First-principles data

We ran DD-PBE0 on HSE06 geometries on B on N's site next to N on B's site in h-BN in P63/mmc (at the measured lattice, charge -1, spin 1/2, about C1 symmetry) (remark: this charge is never the stable one) and found that its net spin magnetization summed over all B sites is 0.89 electrons and its net spin magnetization summed over all N sites is 0.11 electrons.